First-principles data

crystal & system & theory & remark & ΔG at 25 °C from the lower to the upper of the two points defining the ωB97M-V barrier [kJ/mol] \\
\hline
aqueous oxidation of the Si-Sb bond of SiH2(OH)-SbH2 (a cluster model of antimony-doped silicon) by H2O2 with HCl & 3 extra explicit H2O, preassociated etchant at 1 mol/L, multistep oxidation & B3LYP-D4/C-PCM & this method missed its lab check & 70.8 \\